Computed values

HfZrO4 (hafnium zirconium oxide) (space group I-4m2, #119), (1 0 0) facet, film thickness 4.0 Å / optB88-vdW (remark: doubtful: it includes the strain energy of another functional's geometry) / surface formation energy 1.09 J/m^2
YAgTe2 (yttrium silver telluride) (space group P-42_1m, #113), (1 0 0) facet, film thickness 10.4 Å / HSE06@PBE / E_vac − E_VBM 5.59 eV
Mn3ZnCo2Ga2N2 (space group Fmmm) / DFT-PBEsol / electronic density of states near the Fermi level (within about 0.4 eV) 0.836 states/eV per atom / spin polarisation of the electronic states near the Fermi level 18.05 % / maximum local spin moment 1.933 Bohr magnetons
Mo3TiCN(0 1 0) slab (space group Imm2, #44), film thickness 6.4 Å / DFT-PBEsol / work function 4.23 eV
intermetallic Be2Zn (space group C2/c, #15) / DFT-PBEsol / Be–neighbour distance averaged over the 12 closest atoms 2.412 angstrom / Zn–neighbour distance averaged over the 12 closest atoms 2.421 angstrom
L12 Au3Pt (space group Pm-3m, #221) / DFT (r2SCAN) (remark: doubtful) / electronic density of states near the Fermi level (within about 0.4 eV) 0.413 states/eV per atom
W2MoSi6 (space group C222), (001) surface, 6.6 Å film / PW91 (remark: doubtful: it includes the strain energy of another functional's geometry) / surface formation energy 1.98 J/m^2
Si2CGe (space group P3m1, #156), neutral Ge antisite on the Si site (GeSi) (site 5 of 6), 36-atom simulation cell, with respect to the elemental phases / DFT-PBE / E_form 0.02 eV